## NiSi2 (Fm-3m), Na substituting for Ni, 1 in 8
DFT-PBEsol results
density of states within about 0.4 eV of the Fermi level: 0.291 states/eV per atom